| Crystal | Symmetry | System | Theory | Remark | Result |
|---|---|---|---|---|---|
| orthorhombic Ti2TaSi6(001) | C222 | 19.6 Å thick film | PBEsol | - | specific surface energy 2.2 J/m^2 |
| tetragonal Sr4Ag(101) | I4/m | 11.2 Å thick film | r²SCAN | - | average nearest-neighbor distance ⟨dNN⟩ 3.221 Å; z_max − z_min of the slab's atomic positions 10.59 Å; shortest interatomic distance 3.149 Å |
| orthorhombic Ti12CO3N2 | Cmm2 | - | MACE-MPA-0 (machine-learned potential) | doubtful: the cell is unstable against strain in DFT | bulk modulus 191 GPa |
| rhombohedral SrNiCu2Ga4 | R-3m | - | r²SCAN | - | DOS within ~0.2 eV of EF 0.339 states/eV per atom |
| monoclinic ordered Hf3.5Zr0.5FeNiAs2 | Cm | - | r²SCAN+rVV10 | - | mean atomic volume 17 Å³/atom |
| monoclinic Mg4Cd4S2AsTe5 | C2 | widely separated impurity pair | PBEsol | doubtful: the moment doesn't fit the electron count, so bands are partly filled on this k-mesh | total spin moment per cell 1.454 μ_B; largest atomic spin magnetic moment 0.272 μ_B |
| tetragonal Mg2ZnN2(110) | I4/mmm | 13.3 Å thick film | LDA | - | ionisation energy 4.5 eV |
| NiAu4Ag | P4/mmm | - | PBEsol | - | lowest zone-centre optic mode frequency (negative when imaginary) 50.98 cm^-1 |